Q: What does r2SCAN meta-GGA give for tetragonal Co4Y3B4N3 (space group I4/mmm, #139)?
A: The plasma energy is 2.24 eV, the v_F,rms is 3.01 ×10⁵ m/s, the ρ_0λ product is 34.6 ×10⁻¹⁶ Ω m², the min. plasma freq. is 1.43 eV, the maximum plasma energy ħω_p is 2.55 eV and the electrical resistivity times electron mean free path (ρ·λ) for transport along the best axis is 26.7 ×10⁻¹⁶ Ω m².

Task: estimate the r2SCAN meta-GGA result for SrCaCr2O8 (space group I-4m2).
Answer: energy separation between the two highest valence bands 0.01 eV

Q: What does r2SCAN meta-GGA give for Ag2AuZn7 (space group Cm)?
A: The volume is 15.7 Å³ per atom.

Q: What does r2SCAN+rVV10 give for monoclinic ScTm2Tl3Te6 (space group C2/m, #12)?
A: The energy separation between the two highest valence bands is 0.91 eV.

Task: estimate the r2SCAN meta-GGA result for tetragonal PdSbO4 (space group I41md, #109).
Answer: formation energy from the elements -1.05 eV atom⁻¹

Q: What does r2SCAN meta-GGA give for La5Mg4Cu4 (space group I4/m)?
A: The formation energy from the elements is -0.10 eV atom⁻¹.

Task: estimate the r2SCAN meta-GGA result for monoclinic ZrPdBaS3 (space group P21/m, #11).
Answer: Ba 5d partial density of states at the Fermi level per eV per Ba atom 0.013, Pd 4d partial density of states at the Fermi level per eV per Pd atom 0.083, Zr 4d partial density of states at the Fermi level per eV per Zr atom 0.023 and S 3p partial density of states at the Fermi level per eV per S atom 0.032

Q: What does r2SCAN+rVV10 give for monoclinic NbOBr2Cl (space group C2, #5)?
A: The volume is 24.9 Å³ per atom.